Simulation summary

The (11-20) surface of TiIr2RhAl4 (R-3m) (8.5 Å film) was studied in PBEsol (remark: not the ground state), where its E_vac − EF equals 4.6 eV.

Sn_In (4-fold site) in orthorhombic GaIn3Mg4Ba2 (C222) (substitution level 1/9) was studied in r2SCAN, where its substitution energy E_sub equals -0.4 eV.

Within PBEsol, the (100) surface of Co2Pd6Ni (Fmmm) (5.7 Å film) is found to have a magnetic moment of 0.8 Bohr magnetons per atom.

Within LDA, a neutral Zn vacancy (next to 1 Se and 3 Te) in Cd5Zn2Se3Te4 (R3m) (42-atom cell, from the pure elements) (remark: doubtful: it includes the strain energy of another functional's geometry) is found to have a formation enthalpy of 2.7 eV.

Within PBEsol, orthorhombic RhTa3Zr5 (Imm2) is found to have an electronic DOS in a window of about ±0.4 eV centered on the Fermi energy of 1.252 states/eV per atom and a ΔE_mix vs. I4/mmm Zr8Rh and I4/mmm Ta8Rh of 96.00 meV per atom.

Within HSE06, monoclinic ZrCu2SSeTe(001) surface (C2/m) (14.0-Å-thick slab) is found to have a computed electronic band gap of 1.0 eV.

monoclinic Ba2CN2I2(010) surface (C2/m) (9.5-Å-thick slab) was studied in HSE06, where its computed smallest valence-to-conduction band gap at the same k-point equals 4.142 eV.

Within r2SCAN+SOC, neutral C_i in tetragonal CuIrMg4 (P4/mmm) (simulation box of 24 atoms) is found to have an electronic DOS in a window of about ±0.4 eV centered on the Fermi energy of 0.280 states/eV per atom.